First-principles data

## TiMo2Al (F-43m)
DFT (PBEsol) results
remark: without LO-TO splitting
highest-frequency Γ mode without LO–TO splitting: 340 cm-1

## Au$_{2}$AgZn (P4/mmm)
hybrid DFT (HSE06) results
remark: without LO-TO splitting
highest-frequency Γ mode without LO–TO splitting: 167 cm-1